Calculated properties

- Hg2O4Si [Fddd]: LDA ΔEf -1.57 eV per atom
- tungsten disilicide [Fmmm]: PBEsol lattice parameter a 4.531 angstrom, unit-cell parameter b 4.532 angstrom, c-axis lattice parameter 7.819 angstrom, volumetric mass density 9.929 g/cc, average nearest-neighbor distance 2.595 angstrom, W–neighbour distance averaged over the 10 closest atoms 2.610 angstrom [measured: WSi2 (tetragonal, I4/mmm): density = 9.87 g/cm³ (theoretical density)]
- (100)-oriented CoNi2Si6 surface [Immm], 5.7 Å film: r2SCAN WF 4.99 eV
- CsRbSnI6 [F-43m]: revTPSS average volume per atom 45.7 Å³/atom
- ordered Sn0.5Ge0.5Se [P2_1/m], 2D sheet, 2 layers: HSE06@PBE CBM depth below vacuum 3.85 eV
- (001)-oriented hafnia surface [Pbca], 10.2 Å film: HSE06@PBE CBM depth below vacuum 3.08 eV [measured: HfO2 (phase not stated): electron affinity = 2.7 eV]
- N4NbTaZr2 [Pmm2], Ti substituting for Nb (Ti_Nb), 1 in 4: r2SCAN lattice parameter a 3.066 angstrom, unit-cell parameter b 5.504 angstrom, c-axis lattice parameter 5.329 angstrom, ⟨dNN⟩ (dopant site, 6-fold coordination) 2.204 angstrom, atomic volume change ΔΩ/Ω0 -0.508 %
- HfSSe, 2D sheet: PBEsol ionization energy 5.70 eV
- Al3O6Ti [R3]: PBEsol average volume per atom 9.1 Å³/atom
- Cr23C6-type B6Co23, neutral B self-interstitial (B_i), 29-atom cell: PBE density of states within about 0.4 eV of the Fermi energy 1.060 states/eV per atom, spin polarization near the Fermi level -57.39 %, net μ_spin per cell 27.49 μB, maximum site-projected spin moment 1.980 μB
- ordered InP0.8As0.2 [R3m]: PBE (remark: without LO-TO splitting) highest Γ-point phonon frequency 316 cm^-1
- silicon-I, neutral Si self-interstitial (Si_i), 54-atom cell, from the pure elements: MACE-MPA-0 (machine-learned potential) E_f 2.94 eV
- Ba2ZrRuO6 [Fm-3m]: PBEsol density of states within about 0.4 eV of the Fermi energy 0.300 states/eV per atom, spin polarization near the Fermi level -55.96 %, maximum site-projected spin moment 1.370 μB
- NbW [Cmme]: PBEsol average volume per atom 16.5 Å³/atom
- CdMnTe2 [P3m1]: PBE+U (remark: not the ground state) directionally averaged hole effective mass (harmonic mean) 0.213 m_0, maximum site-projected spin moment 4.507 μB
- GeN4Sn2 [I-42d]: GLLB-SC (remark: doubtful) directionally averaged hole effective mass (harmonic mean) 1.587 m_0